We ran ωB97X-D3(BJ) on the gas-phase oxidative addition W(CO)5 + CH3OH → WH(CH3O)(CO)5 (remark: the path may end in a higher isomer of the product) and found that its O···H separation in the product after cleavage of this bond is 3.63 angstrom and its Mayer bond index for the cleaved O-H bond in the product is 0.03.
We ran ωB97X-D3(BJ) on the transition state of the gas-phase protolysis Mo(CH2CHCH2)Cp(CO)2 + (CH3)2NNH2 → Mo(CH3N(CH3)NH)Cp(CO)2 + CH3CHCH2 (on the singlet potential energy surface) and found that its length of the Mo-C bond being cleaved is 2.50 angstrom, its Mo-C Mayer bond order (breaking bond) is 0.83, its length of the H-N bond being cleaved is 1.38 angstrom, its H-N Mayer bond order (breaking bond) is 0.31, its forming Mo–N bond length is 2.18 angstrom and its Mayer bond index for the forming Mo-N bond is 0.63.
We ran G₀W₀@r2SCAN + r2SCAN+rVV10 relaxation energies on substitutional gallium on the bismuth site (Ga_Bi) in BiSbTe₃ in #10 (alloy with an ordered atomic arrangement) (remark: an unsure finite-size correction; spin-orbit coupling matters here, and is left out; a charge may not be stable; a lower state may be missing; not converged with the cell's size; not checked against measurements) and found that its (-/2-) thermodynamic transition level above the valence band edge is 0.37 eV.
We ran RPBE//rev-vdW-DF2 on acac ligand detachment from Rh(acac)3* to give Rh(acac)2* + acac* on Rh(211) with B preadsorbed at 11.2 × 10¹⁴ atoms/cm² (1.78 nm² cell, acac: acetylacetonate) (remark: DFT didn't follow the whole path) and found that its ETS − E(gas-phase reactant) is 2.56 eV.
We ran r2SCAN ΔSCF on the O atom (of those within 4 Å) whose 1s level changes most at an O vacancy holding one H (charge -1; with two electrons trapped on metals) in amorphous indium gallium zinc oxide with an atomic ratio of In:Ga:Zn = 1:3:2 (remark: not checked against measurements; a learned potential made the glass; without the cell's charged background, about 0.2 eV higher per unit of positive charge; some sites may ionize in a larger cell; some sites aren't minima in HSE06; some sites include a lasting rearrangement of the glass; most sites are probably less stable than at charge +1) and found that its O 1s BE shift vs. the defect-free film's O mean (average of 26 sites) is -0.41 eV, its O 1s binding energy minus its mean over O atoms in the defect-free film, lowest of 26 sites is -1.13 eV, its O 1s BE shift vs. the defect-free film's O mean (highest of 26 sites) is 0.42 eV, its ΔEB(O 1s) averaged over the 7 sites with a first coordination shell of 2 Ga and 1 Zn, measured from the mean O value in the film without defects is -0.23 eV, its ΔEB(O 1s) averaged over the 3 sites with a first coordination shell of 1 Ga and 2 Zn, measured from the mean O value in the film without defects is -0.65 eV and its ΔEB(O 1s) averaged over the 3 sites with a first coordination shell of 1 In and 2 Ga, measured from the mean O value in the film without defects is -0.29 eV.
When scandium at a substitutional site (Sc_Nb) in bcc niobium is calculated with PBEsol (remark: a doubtful electronic state; this method missed its lab check), the triply degenerate eigenvalue of the elastic dipole tensor (> 0 for dilatation of the crystal) is 3.9 eV.
We ran HSEsol on F on O's site next to Zn on Sn's site in rutile SnO2 in P42/mnm (in its lowest form at each charge) (remark: not checked against measurements) and found that its defect relaxation volume in charge state -1 at EF = E_VBM is 1.4 Å^3, its relaxation volume ΔV_rel of the -1 charge state, Fermi energy at the conduction band edge is -7.1 Å^3, its strain derivative of the defect formation energy, dE_f/dε, for biaxial tension in the (001) plane, q = -1, EF at the VBM is -40 meV/% and its dE_f/dε (uniaxial stress ∥ [100], tensile ε > 0, q = -1, EF = E_VBM) is -8 meV/%.
We ran PBE0-D3(BJ) on r2SCAN+rVV10 geometries on the reaction Si-CH3 + HBr → Si-Br + CH4 of one molecule with one Si-CH3 bond in a-SiC:H (42 at.% H, Si₄₀C₄₄H₆₀) (at a representative 1.86 Å Si–C bond, with the attacked Si coordinated by 4 C, and the leaving C by 3 H and 1 Si at 107°, 113° and 114° to that bond) (remark: the same calculation in r2SCAN+rVV10 missed its lab check on reaction energies; the glass is a bond-switching model) and found that its energy change on reaction (starting from the free gas and the empty glass, by-product lost to the gas phase, negative if energetically favoured) is -1.22 eV.
We ran HSE06 on As on Ga's site near the interface of HfO2 on GaAs(110) (1.1 Å into the GaAs from interface 2, the lower (110) face of GaAs against HfO2, at a site bonded to 3 As + 1 O) (remark: one site in one model; one charge is only metastable; includes a wider rearrangement of the stack; the defect moves or rebonds away from this site; not converged with the cell's size; this method missed its lab check) and found that its (-2/-4) charge transition level above the VBM of amorphous HfO₂ is 4.57 eV, its EC − Et (-2/-4, a-HfO₂) is 0.99 eV, its thermodynamic charge transition level ε(-3/-4) referenced to the GaAs valence band maximum is 1.45 eV, its distance below the GaAs CBM of the Fermi level at which charge states -3 and -4 have equal formation energy is -0.20 eV, its (-3/-4) charge transition level above the VBM of amorphous HfO₂ is 4.56 eV and its EC − Et (-3/-4, a-HfO₂) is 0.99 eV.
We ran HSE06 on an N dangling bond (backed by two Si) near the interface of Si3N4 on GaN(1-100) (3.4 Å into the amorphous Si3N4 from interface 2, Fermi level at the VBM of GaN, against H2 molecules) (remark: one site in one model; not checked against measurements) and found that its formation energy relative to the H-passivated site (q = +1) is 0.15 eV, its formation energy relative to the H-passivated site (q = 0) is 2.22 eV and its formation energy relative to the H-passivated site (q = -1) is 4.51 eV.
When carbon on the oxygen site with added hydrogen near the interface of a-SiO₂ on a-InGaZnO₄ (2.5 Å deep in a-InGaZnO₄, measured from interface 2) is calculated with r²SCAN (remark: one site in one model; a metastable level in HSE06; the glass itself may hold the carrier; includes a wider rearrangement of the stack; its depth differs with its charge; the same calculation in HSE06 missed its lab check), the (0/-1) charge transition level above the VBM of amorphous InGaZnO₄ is 0.78 eV.
We ran r2SCAN + T-matrix and Boltzmann transport on substitutional germanium on the arsenic site (Ge_As) in zinc-blende aluminum arsenide (1 × 10^20 defects per cm^3, each with charge +1 and 2 unpaired electrons, no phonon scattering by free carriers) (remark: this method missed its lab check on dopants that give free carriers; leaves out scattering by the defect's spin or reorientation; rough, as its electronic state depends on the k-points; sensitive to a small gap between the defect's levels) and found that its mode-averaged phonon scattering rate at 0.5 THz due solely to defect-induced mass disorder is 1.5e-05 ns⁻¹, its mode-averaged phonon scattering rate at 1 THz due solely to defect-induced mass disorder is 0.00026 ns⁻¹, its mode-averaged phonon scattering rate at 1.5 THz due solely to defect-induced mass disorder is 0.0016 ns⁻¹, its mode-averaged phonon scattering rate at 2 THz due solely to defect-induced mass disorder is 0.0075 ns⁻¹, its mode-averaged phonon scattering rate at 3 THz due solely to defect-induced mass disorder is 0.081 ns⁻¹ and its mode-averaged phonon scattering rate at 4 THz due solely to defect-induced mass disorder is 0.094 ns⁻¹.
When a free-standing (101) film of 6 cation layers cut from tetragonal (P42/nmc) ZrO2 (indexed on a 3.6 × 3.6 × 5.2 Å cell, with 2 H2O taken up on each face, doped with 1 Ge for Zr per 45 Å² cell, dopants in the second cation layer) is calculated with one-shot HSE06 on r2SCAN+rVV10 orbitals and geometries (remark: the same calculation in r2SCAN+rVV10 missed its lab check), the segregation energy of germanium relative to the middle of the film, negative if favourable is -0.380 eV per Ge.
We ran r2SCAN ΔSCF on an In atom (with a share of the trapped electrons; neighbours O at 2.18, 2.24, 2.30 and 2.30 Å; nearest metal Zn at 3.05 Å; 1.75 Å from the defect) at an O vacancy (charge 0; the missing O was bonded to 2 In and 1 Zn; nearest metals In at 1.7 Å, In at 2.2 Å, Zn at 2.4 Å, In at 3.0 Å and In at 3.1 Å) in amorphous indium gallium zinc oxide with an atomic ratio of In:Ga:Zn = 2:1:3 (remark: not checked against measurements; a learned potential made the glass) and found that its In 3d binding energy relative to the average for indium in the defect-free film is -0.32 eV.
When SiH₂(CH₃)₂* dissociation to SiH(CH₃)₂* + H* at the (111) surface of platinum is calculated with rev-vdW-DF2 (remark: this method missed its lab check; it probably has a faster way to split; no saddle was found on the path; a reactant or product has no intact minimum), the Ea,app along the proposed path (gas-phase reactant as reference) is -0.39 eV.
When the reaction Si3H8* → SiH3SiH2* + SiH3* on Ni-terminated δ-Ni2Si(100) (axes b < a < c) precovered with 2.9 CH2CHCH2 per nm² (cell cross-section 1.05 nm^2) is calculated with harmonic transition-state theory on RPBE//rev-vdW-DF2 (remark: the layer rearranges into a higher form than its reference, and a lower one may exist; an adsorbate has partly split; it may split as it lands), the log10 kf(200 °C) in s⁻¹ is 5.7, the log10 kf(300 °C) in s⁻¹ is 7.0 and the log10 kf(400 °C) in s⁻¹ is 7.9.
We ran r²SCAN on the boron-magnesium pair (B_Si–Mg_Si) in 4H-silicon carbide (Si_k–Si_k site pair, M(q = -1) = 2 μ_B, M(q = -2) = 1 μ_B) (remark: the spin is unsure; such energies were too low in their lab check) and found that its Eem for electron capture at q = -1 (vertical, if radiative) is 1.55 eV, its E_opt (vertical), electron photoionization to the conduction band from charge -2 is 2.03 eV, its vertical emission energy for radiative hole capture at charge state -2 is 0.58 eV and its vertical optical ionization energy, hole to the valence band, initial charge state -1 is 1.06 eV.
We ran HSE06-D3(BJ)//r2SCAN+rVV10 with a ωB97M-V cluster correction on the etch step (*O)SiF3 + H2O(g) → *OH + SiF3(OH)(g) (H2O breaking the last Si-O back bond; once the site has reacted with 3 HF) on clean α-quartz SiO₂(0001) with siloxane-bridge termination (supercell cross-section 1.44 nm²) (remark: r2SCAN+rVV10 missed its lab check on barriers) and found that its activation barrier relative to the adsorbed reactants is 1.39 eV, its ETS (relative to separated reactants) is 0.82 eV and its backward activation energy Ea,b (adsorbed products as reference) is 1.27 eV.
When the band of the Hf-Si stretch of Si bonded to three Ge and Hf (mixed with the motion of the slab's own bonds; one mode per cell) at the reacting site after the step Si-H* + HfCl4 → Si-HfCl3* + HCl on Si₀.₅Ge₀.₅(100)-(2×1) with the single dangling bond of every dimer atom passivated by H (supercell cross-section 1.2 nm²) is calculated with rev-vdW-DF2 (remark: not checked against measurements; one random arrangement of the alloy; the product may have lower forms; less sure, as it couples to atoms that were held), the IR intensity per cell with the field normal to the surface is 5.4 km/mol.
When the ligand transfer F* + BBr3 → Br* + BFBr2, which hands Br to a top Ga atom (originally bonded to 5 F) on GaF₃(01-12) at its fivefold site (2.01 nm^2 surface supercell) is calculated with r2SCAN+rVV10 (remark: the saddle may be that of another motion), the qTS(F) of the reacting atom (Bader) is -0.86 e, the qTS(B) of the reacting atom (Bader) is 1.99 e and the qTS(Br) of the reacting atom (Bader) is -0.50 e.
We ran TASK on interstitial C near SiO₂ on the (0001)/(000-1) faces of 4H-SiC, model 3 (d = 5.4 Å into 4H-SiC, interface 2, 4H-SiC (000-1) (C face)/SiO₂, q = +2: bonded to 1 C + 2 Si, q = -2: bonded to 4 Si) (remark: one site in one model; shallow levels aren't counted; the defect moves or rebonds away from this site; its depth differs with its charge) and found that its thermodynamically stable charge state with EF at the 4H-SiC valence band maximum is 2 e and its defect charge state with the Fermi level at the conduction band edge of 4H-SiC is -2 e.
We ran r²SCAN on cobalt in an interstitial position (Coᵢ) in Al₇BN₈ in #8 (alloy with an ordered atomic arrangement) and found that its nearest-neighbour Co–N distance, charge state +3 is 1.98 angstrom, its nearest-neighbour Co–B distance, charge state +1 is 1.86 angstrom, its nearest-neighbour Co–B distance, charge state 0 is 1.77 angstrom and its nearest-neighbour Co–B distance, charge state -1 is 1.76 angstrom.
When an ordered alloy with silicon at a site fraction x = 1/8 on the gallium sublattice of gallium nitride in #186 (wurtzite, charge-neutral Ga₇SiN₈ supercell, space group P3m1) is calculated with PBEsol, the mean a-axis lattice parameter in terms of the host cell is 3.175 angstrom and the mean cell parameter c, normalised to the host cell is 5.197 angstrom.
When a shorted capacitor of polar (Pca21) Hf0.5Zr0.5O2 (001) on Ti-ended TiN(111) and under Al(111) (8 cation planes thick, ordered alloy, rock-salt TiN and fcc Al strained to fit the film, abrupt single-domain model, polarization counted from cubic fluorite, polarized toward the top interface) is calculated with HSE06 band edges on the r2SCAN+rVV10 line-up (remark: this method missed its lab check; the top electrode is strained by up to 6.9%; an electrode reconstructed), the φBn at the interface where P points from the electrode into the film is 1.47 eV, the φBn at the interface where P points from the film into the electrode is 2.17 eV, the Schottky barrier for holes ΦBp (P away from the contact) is 4.32 eV and the hole injection barrier at the electrode to which the polarization points is 3.62 eV.
We ran HSE06 on r2SCAN geometries on an O atom (bonded to 1 Ga and 3 Zn at 1.87 to 2.05 Å) in amorphous InGaZnO₄ generated with a cooling rate of 3 K/ps (no defects, quench #6) (remark: such values missed their lab check; a learned potential made the glass) and found that its ¹⁷O C_Q is -2.94 MHz.
We ran rev-vdW-DF2 on the SiHCl₂ adsorbate on a tetragonal WSi₂(112) slab with Si termination and a pre-existing O adlayer of 14.5 atoms nm⁻² (cell cross-section 1.24 nm^2) (remark: this method missed its lab check on clean surfaces; the surface itself rearranges; the layer rearranges into a higher form than its reference, and a lower one may exist; an adsorbed state may be short-lived; the layer has a lower arrangement that the search missed; may include a further rebuilding of the surface) and found that its E_form (ref. HCl(g), SiH₄(g), H₂(g)) is -1.08 eV and its adsorption energy relative to that on the clean surface (positive = destabilized) is 1.57 eV.
When an O atom (bonded to 1 In, 1 Ga and 1 Zn; 3.12 Å from the defect) at interstitial H (charge -1; as a hydroxyl; nearest metals Zn at 2.5 Å, In at 2.8 Å, In at 3.0 Å, In at 3.1 Å and Zn at 3.2 Å) in amorphous indium gallium zinc oxide with an atomic ratio of In:Ga:Zn = 2:1:2 is calculated with HSE06 on r2SCAN geometries (remark: such values missed their lab check; a learned potential made the glass; metals trap two of the electrons, and in HSE06 such forms are almost never as stable as charge +1), the ¹⁷O C_Q is 4.78 MHz.
We ran HSE06-D3(BJ) on r2SCAN+rVV10 geometries on a bilayer of GaSe-type Ga2SSe (S-Ga-Ga-Se from the bottom) on GaSe midway between AbbA BccB and AbbA CaaC stacking (stacking listed bottom to top, anions in uppercase, layers strained to a common in-plane lattice constant) (remark: not checked against measurements; sensitive to the layer spacing, which this method didn't relax) and found that its stacking energy relative to AbbA BccB is 22.08 meV per unit cell.
We ran optB86b-vdW on r2SCAN geometries on manganese diffusing by the vacancy mechanism in molybdenum monocarbide in #187 (Mo-site species + V_Mo pair, chemical-potential range cut off by elemental precipitation or spontaneous vacancies, stability against other compounds not imposed) (remark: the same calculation in r2SCAN missed its lab check; diffusion in real samples may be far faster) and found that its activation energy of diffusion with equilibrium vacancies, Mo-rich is 9.16 eV and its activation energy of diffusion with equilibrium vacancies, C-rich is 8.71 eV.
When Sb substituting for Si at the coincidence interface of C54 TiSi2(001) with Ta-terminated WC-type TaN(0001) (one solute atom per 1.38 nm², matched at 7:19 surface cells, rotated by 4.2°, TaN strained by -1.2% and -1.8%, with a the shortest axis and c the longest) is calculated with r²SCAN (remark: not checked against measurements; an idealized interface, with no sites tried inside the TaN; the host has moments that may be an artifact), the lowest segregation energy, referenced to a substitutional site in bulk TiSi₂ (negative values favour segregation) is -0.38 eV.
We ran binary-encounter-Bethe (BEB) theory on G0W0 levels//ωB97X-D3(BJ) on gaseous HCOOMe (name: methyl formate) (remark: not checked against measurements) and found that its ⟨σ_ion v⟩ for Maxwellian electrons at kT_e = 2 eV is 7.6e-17 m³/s, its ⟨σ_ion v⟩ for Maxwellian electrons at kT_e = 3 eV is 8.3e-16 m³/s, its ⟨σ_ion v⟩ for Maxwellian electrons at kT_e = 5 eV is 6.9e-15 m³/s and its ⟨σ_ion v⟩ for Maxwellian electrons at kT_e = 10 eV is 4.4e-14 m³/s.
We ran r2SCAN+rVV10 on the reconstructed fluorinated monoclinic HfO₂(-111) surface bearing F, after adsorption of 3.1 HF/nm² (1.31 nm^2 surface supercell) (remark: a rebuilt layer, which a real surface needn't reach; from a provisional projection) and found that its average H–O ICOHP of added H bonded to 1 O is -9.08 eV and its ICOBI-derived mean bond order of H–O bonds formed by added H having 1 O in the first coordination shell is 0.72.